Crystal; Symmetry; System; Method; Remark; Result
triclinic Ag18Bi5RhSe18; #1; -; r2SCAN+rVV10; -; ΔHf -0.16 eV atom⁻¹
Ag2GaAlO4; P-3m1; -; DFT-HSE06; -; "computed smallest valence-to-conduction band separation at the same k-point 3.79 eV; computed band gap with SOC 2.41 eV"
monoclinic Ba2GeAs2; #14; (001) slab; r2SCAN+rVV10; -; surface energy 0.64 J/m^2
hexagonal DyCuSi; #194; (10-12) slab; DFT-r2SCAN; -; non-dissociative NH3 adsorption energy with the r2SCAN functional -1.12 eV
hexagonal W2Mn3Si; #194; (11-22) slab; DFT-r2SCAN; -; vacuum work function 4.00 eV
orthorhombic Sc3Ni4Si4; #71; (121) slab; DFT-r2SCAN; -; "energy of oxygen adsorption with the regularized-restored SCAN (r²SCAN) functional -2.23 eV; energy of carbon adsorption with the regularized-restored SCAN (r²SCAN) functional 1.81 eV; r²SCAN adsorption energy difference ΔE_C* − ΔE_O* 4.04 eV"
monoclinic Sc6CN2; #12; (20-1) slab; RPBE; on (20−1), next to Sc; RPBE dissociative adsorption energy of H2 (adjacent fragments) -1.78 eV
rhombohedral Mo3S3I; #148; -; r2SCAN+rVV10; -; cell volume per atom 20.1 Å³/atom
tetragonal In2BiSb; #122; (110) slab; r2SCAN+rVV10; -; surface energy 0.48 J/m^2
trigonal Ba3SrNb2O9; #164; -; G₀W₀@r2SCAN; -; computed difference between the direct and fundamental G0W0 band gaps without excitonic effects 0.04 eV
pseudobrookite Fe2TiO5; -; -; r2SCAN+U; -; bulk modulus B0 189 GPa
monoclinic Pb2SiSe4; #14; -; DFT-r2SCAN; -; ΔHf -0.63 eV atom⁻¹